{"compound": "tetragonal AuCo2Hf2", "space_group": "P4/mbm, No. 127", "method": "HISS", "calculated E_gap [eV]": 0.00}
{"compound": "tetragonal AsPd4", "space_group": "P-421c, No. 114", "method": "HSEsol", "calculated E_gap [eV]": 0.00}
{"compound": "Sn3SiSe6O2", "space_group": "C222", "method": "GGA-PBEsol", "calculated E_gap [eV]": 0.00}
{"compound": "Zr3Ti2N5", "space_group": "I4/mmm", "method": "HSE06 hybrid DFT", "calculated E_gap [eV]": 0.00}
{"compound": "monoclinic HfS4Se4Ti2Zr", "space_group": "C2/m, No. 12", "method": "HSEsol", "calculated E_gap [eV]": 0.40}
{"compound": "trigonal GaN2Y", "space_group": "P3m1, No. 156", "system": "(11-20) slab, 3.5 Å slab", "method": "HSE06 hybrid DFT", "calculated E_gap [eV]": 2.55}
{"compound": "tetragonal AgPtY2", "space_group": "P4/mmm, No. 123", "system": "(1 1 0) slab, 9.9 Å slab", "method": "HSE06 hybrid DFT", "calculated E_gap [eV]": 0.00}
{"compound": "tetragonal As3Ba8H4Sb", "space_group": "I4mm, No. 107", "method": "r2SCAN meta-GGA", "calculated E_gap [eV]": 1.00}